Computed values

r²SCAN+rVV10 predicts that the surface obtained by adsorbing 14.4 HCl per nm² on bare a-Al2O3 (1.11 nm² cell) (remark: a rebuilt layer, which a real surface needn't reach; from a provisional projection; one patch of a glass that a learned potential made) has a mean ICOHP of the intact back bonds to O before the modification (lifted surface Al bonded to 3 Cl of the added atoms) of -6.80 eV and a mean ICOHP of the intact back bonds to O after the modification (lifted surface Al bonded to 3 Cl of the added atoms) of -4.78 eV.